Simulation summary

TaOI2 in C2/m, self-trapped electron
functional: r²SCAN+rVV10
remark: no self-trapped carrier was found
trapping energy: 0.00 eV

ordered ZnGe₀.₅Si₀.₅N₂ in P2₁, No. 4, excess electron self-trapped as a small polaron
functional: r²SCAN
remark: no self-trapped carrier was found
trapping energy: 0.00 eV

K₂AgAs₃Se₆ in P2₁/c, No. 14, excess electron self-trapped as a small polaron
functional: r²SCAN+rVV10
trapping energy: 0.05 eV
E_c − E_t: 0.59 eV
structural distortion energy ΔE_dist: 0.54 eV

quartz-type boron arsenate in P3₁21, No. 152, excess electron self-trapped as a small polaron
functional: r²SCAN
trapping energy: 1.42 eV
E_c − E_t: 3.61 eV
structural distortion energy ΔE_dist: 2.19 eV

MgBe₂Te₃ in Cc, No. 9, self-trapped hole (STH)
functional: r²SCAN+rVV10
remark: no self-trapped carrier was found
trapping energy: 0.00 eV

DyPSe3S in P-1, self-trapped hole
functional: r²SCAN+rVV10
trapping energy: 0.25 eV
level energy relative to the VBM (E − E_VBM): 0.82 eV
structural distortion energy ΔE_dist: 0.57 eV

Ca₄NiO₆ in R3̄c, No. 167, self-trapped hole (STH)
functional: r²SCAN
trapping energy: 0.27 eV
level energy relative to the VBM (E − E_VBM): 0.76 eV
structural distortion energy ΔE_dist: 0.49 eV

ordered ZnTe₀.₂Se₀.₈ in I4̄m2, No. 119, self-trapped hole (STH)
functional: r²SCAN
remark: no self-trapped carrier was found
trapping energy: 0.00 eV

Mg₂SiO₄ (magnesium orthosilicate) in Fd3̄m, No. 227, excess electron self-trapped as a small polaron
functional: r²SCAN
remark: no self-trapped carrier was found
trapping energy: 0.00 eV

CeHf₃O₈ in P1, No. 1, excess electron self-trapped as a small polaron
functional: r²SCAN
trapping energy: 0.61 eV
E_c − E_t: 1.22 eV
structural distortion energy ΔE_dist: 0.61 eV
activation energy for hopping: 0.19 eV

ordered Mg₀.₇₅Hg₀.₂₅Te in P4̄3m, No. 215, excess electron self-trapped as a small polaron
functional: r²SCAN+rVV10
remark: no self-trapped carrier was found
trapping energy: 0.00 eV

KZr(HPO4)(PO4) in P2/c, self-trapped hole
functional: r²SCAN
trapping energy: 1.21 eV
level energy relative to the VBM (E − E_VBM): 2.81 eV
structural distortion energy ΔE_dist: 1.60 eV
activation energy for hopping: 0.50 eV

SrZr₄(AsO₄)₆ in R3̄, No. 148, excess electron self-trapped as a small polaron
functional: r²SCAN
trapping energy: 1.47 eV
E_c − E_t: 4.05 eV
structural distortion energy ΔE_dist: 2.58 eV
activation energy for hopping: 1.11 eV

Sr₇GeN₆ in Pbcn, No. 60, excess electron self-trapped as a small polaron
functional: r²SCAN
remark: no self-trapped carrier was found
trapping energy: 0.00 eV

rock-salt calcium selenide, excess electron self-trapped as a small polaron
functional: r²SCAN+rVV10
remark: no self-trapped carrier was found
trapping energy: 0.00 eV

ordered Sr₀.₈Ca₀.₂O in I4/m, No. 87, self-trapped hole (STH)
functional: r²SCAN
trapping energy: 0.42 eV
level energy relative to the VBM (E − E_VBM): 1.40 eV
structural distortion energy ΔE_dist: 0.98 eV

Rb₂Pd₃Se₄ in Fddd, No. 70, self-trapped hole (STH)
functional: r²SCAN+rVV10
remark: no self-trapped carrier was found
trapping energy: 0.00 eV

HfNb3O6 in R-3, self-trapped electron
functional: r²SCAN
remark: the carrier may be free
trapping energy: 0.27 eV
E_c − E_t: 0.60 eV
structural distortion energy ΔE_dist: 0.33 eV

anti-K2NiF4-type Ca₄Bi₂O, self-trapped hole (STH)
functional: r²SCAN+rVV10
remark: no self-trapped carrier was found
trapping energy: 0.00 eV

Ag₂SiO₃ (silver metasilicate) in P2₁2₁2₁, No. 19, self-trapped hole (STH)
functional: r²SCAN
trapping energy: 0.23 eV
level energy relative to the VBM (E − E_VBM): 0.74 eV
structural distortion energy ΔE_dist: 0.51 eV
activation energy for hopping: 0.11 eV

Dy2O3 in Ia-3, self-trapped hole
functional: r²SCAN
trapping energy: 0.48 eV
level energy relative to the VBM (E − E_VBM): 1.45 eV
structural distortion energy ΔE_dist: 0.97 eV
activation energy for hopping: 0.04 eV

AgCuGa₂Te₂Se₂ in C2, No. 5, self-trapped hole (STH)
functional: r²SCAN+rVV10
remark: no self-trapped carrier was found
trapping energy: 0.00 eV

ZnMoTeO₆ in P2₁2₁2, No. 18, self-trapped hole (STH)
functional: r²SCAN+rVV10
trapping energy: 0.52 eV
level energy relative to the VBM (E − E_VBM): 1.37 eV
structural distortion energy ΔE_dist: 0.85 eV
activation energy for hopping: 0.15 eV

ordered CdSe₀.₂S₀.₈ in R3m, No. 160, excess electron self-trapped as a small polaron
functional: r²SCAN+rVV10
remark: no self-trapped carrier was found
trapping energy: 0.00 eV

Rb3GePSe7 in P-1, self-trapped electron
functional: r²SCAN+rVV10
trapping energy: 0.52 eV
E_c − E_t: 1.44 eV
structural distortion energy ΔE_dist: 0.92 eV

Mg(NH₃)₂Cl₂ (magnesium chloride diammoniate) in C2/m, No. 12, excess electron self-trapped as a small polaron
functional: r²SCAN+rVV10
remark: The perfect crystal gains by a distortion that a defect or a carrier set off in another calculation, so it is probably unstable at 0 K, and these numbers are for the undistorted form; no self-trapped carrier was found
trapping energy: 0.00 eV

CsTmS₂ in R3̄m, No. 166, excess electron self-trapped as a small polaron
functional: r²SCAN+rVV10
remark: no self-trapped carrier was found
trapping energy: 0.00 eV

Y6TeO12 in R-3, self-trapped electron
functional: r²SCAN
trapping energy: 1.07 eV
E_c − E_t: 2.52 eV
structural distortion energy ΔE_dist: 1.45 eV

HgPbP₁₄ in Pnma, No. 62, self-trapped hole (STH)
functional: r²SCAN
remark: no self-trapped carrier was found
trapping energy: 0.00 eV

ordered Hg₀.₂₅Cd₀.₇₅Te in P4̄m2, No. 115, excess electron self-trapped as a small polaron
functional: r²SCAN+rVV10
remark: no self-trapped carrier was found
trapping energy: 0.00 eV

YIn₃S₆ in P2₁/m, No. 11, excess electron self-trapped as a small polaron
functional: r²SCAN
remark: no self-trapped carrier was found
trapping energy: 0.00 eV

Ag2CdGeTe3Se in Cm, self-trapped hole
functional: r²SCAN+rVV10
remark: no self-trapped carrier was found
trapping energy: 0.00 eV